Calculations on the gas-phase dissociation WCl5(NHtBu)⁻ → WCl5⁻ + NHtBu with ωB97M-V//ωB97X-D3(BJ) (remark: not checked against measurements; far from the other functionals) yield a ΔE_diss(0 K) of 2.40 eV.